{"compound": "WC-type ZrSe", "method": "AM05", "DOS within ~0.2 eV of EF [states/eV per atom]": 0.113}
{"compound": "monoclinic intermetallic Ru₂Rh", "space_group": "C2/c", "method": "DFT (PBEsol)", "DOS within ~0.2 eV of EF [states/eV per atom]": 0.861, "direction-averaged ρλ [10⁻¹⁶ Ω m²]": 6.536}